Simulation summary

Formula  System  Theory  Remark  BE(Ru 3d5/2) relative to the Fermi edge with single-line experimental calibration [eV]  Ru 3d5/2 core-level shift with respect to the substrate line [eV]
clean Ru(0001)  surface Ru atom (bonded to H and 9 Ru, and to 2 C of the adsorbate; 0.1 Å above the adsorbate-free surface's top heavy atom) beside intact adsorbed Ru(acac)3, coverage 0.63 per nm²  PBEsol ΔSCF on r²SCAN+rVV10 geometries  its lab check passed, but had no case like this; partly dissociated, with a bond stretched by over 18%  279.73  -0.27